Formula  Symmetry  Case  Functional  Seebeck coefficient α for a doping density of 1e+18/cm³ at 300 K [uV/K]  Seebeck coefficient α for a doping density of 1e+19/cm³ at 300 K [uV/K]  Seebeck coefficient α for a doping density of 1e+20/cm³ at 300 K [uV/K]  Seebeck coefficient α for a doping density of 1e+21/cm³ at 300 K [uV/K]
rhombohedral BiAlO3  R3c  holes  r2SCAN + spin-orbit coupling  756  558  362  182